DFT results

crystal, space group, method, remark, net magnetization [μB per atom]
Pb2Pa2O7, Fd-3m, DFT-r2SCAN, -, 0.0
Y23AgAl8O48, P1, DFT-r2SCAN, -, 0.0
Mo₃N₂, "R-3m, no. 166", DFT-r2SCAN, -, 0.0
K7AsS2, Pnma, HSE06+D3, -, 0.0
RuSbAs, Pmn21, DFT-r2SCAN, -, 0.0
MgAs₂O₄, "P4₂/mbc, no. 135", DFT-r2SCAN, -, 0.0
RaO, "F-43m, no. 216", r²SCAN+rVV10, -, 0.0
Pd₅Se₄, "C2/m, no. 12", DFT-r2SCAN, -, 0.0
CoZn, "P4/mmm, no. 123", DFT-r2SCAN, -, 0.0
Na₂TiMoO₆, "C2, no. 5", DFT-r2SCAN, -, 0.0
VSbO4, C2/c, r²SCAN+D4, -, 0.0
W₅N₆, "P6₃/mcm, no. 193", r²SCAN+rVV10, -, 0.0
Na₃Li₂Cu₅O₆F₂, "P2₁/m, no. 11", DFT-r2SCAN, the magnetic order is undecided, 0.1
TaReBe, "Cmcm, no. 63", DFT-r2SCAN, -, 0.0
YGaN, "P4/nmm, no. 129", DFT-r2SCAN, -, 0.0
double perovskite NaSm₂IrO₆, -, DFT-r2SCAN, 4f moments left out; the magnetic order is undecided, 0.2
MgCdBe₂S₄, "Pc, no. 7", DFT-r2SCAN, -, 0.0
BaCuSi₂O₆, "I4/mmm, no. 139", DFT-r2SCAN, -, 0.0
CaNi₉Al₁₀, "P3m1, no. 156", DFT-r2SCAN, -, 0.0
Cu₃Ta₄O₁₂, "C2/m, no. 12", r²SCAN+U, -, 0.0
Pt3Ge, I4/mcm, DFT-r2SCAN, -, 0.0
SrCe(AsO₄)₂, "I-4m2, no. 119", DFT-r2SCAN, -, 0.0
Rb2In6WMo23Se10S14, Pm, r²SCAN+rVV10, -, 0.0
Zr8Os13Si3, P-3m1, DFT-r2SCAN, the magnetic order is undecided, 0.1